Compound & Space group & Case & Functional & Remark & Result \\
\hline
Ge3Si & Imm2 & neutral Si-on-Ge antisite (next to 2 Ge and 2 Si), 32-atom cell & HSEsol & - & calculated widest band gap in the vicinity of the Fermi level 0.693 eV; calculated energy gap between occupied and unoccupied states 0.693 eV \\
Mg$_{2}$ZrTiS$_{6}$ & R3 & neutral $\mathrm{V_{Mg}}$ center (site 2 of 2), supercell size: 40 atoms, reference: pure elements & PET-MAD-S 1.6+D3(BJ) (machine-learned potential) & - & energy of formation 5.13 eV \\
HgZnSeTe(11$\bar{2}$0) surface & R3m & 8.8 Å thick film & PET-MAD-S 1.6+D3(BJ) (machine-learned potential) & - & surface energy σ 0.27 J m⁻² \\
wurtzite CdO(10$\bar{1}$0) surface & P6$_{3}$mc & 15.7 Å thick film & DFT-HSE06 & - & ionization potential (IP) 6.37 eV \\
C49 TiSi$_{2}$ & - & $\mathrm{Ga_{Si}}$ center (12-fold site), 12.5% Ga-doped & DFT-PBEsol & - & unit-cell parameter a 3.535 Å; lattice constant b 13.38 Å; lattice parameter c 3.581 Å; doped-site bond distance d$_{avg}$, averaged over the 12 nearest neighbours 2.752 Å; volumetric strain based on volume per atom 1.473 % \\
CsRbPtCl$_{6}$(110) surface & F$\bar{4}$3m & 11.0 Å thick film & DFT-PBEsol & - & CBM depth below vacuum 4.96 eV \\
B6As & R-3m & Se substituting for As, 1 in 4 & DFT-PBEsol & doubtful & M$_{tot}$ per cell 0.219 μB; largest on-site spin moment 0.032 μB \\
GaBAl$_{6}$N$_{8}$ & F$\bar{4}$3m & - & PBE+D3(BJ) & - & electron effective mass 0.44 m_e \\
ordered Ge$_{0.25}$Si$_{0.75}$O$_{2}$(010) surface & Cmmm & 9.1 Å thick film & HSE06@PBE & - & CBM depth below vacuum 4.90 eV \\
PdAu & R-3m & (11-20) surface, 10.1 Å film & DFT-PBEsol & doubtful: it includes the strain energy of another functional's geometry & surface energy σ 1.59 J m⁻² \\
wurtzite AlN(10$\bar{1}$0) surface & - & 13.6 Å thick film & MEAM (force field) & - & surface energy σ 1.61 J m⁻² \\
Sc$_{3}$RuC$_{4}$ & Immm & - & DFT-PBEsol & - & average DOS within approximately ±0.2 eV of the Fermi level 0.354 states/eV per atom \\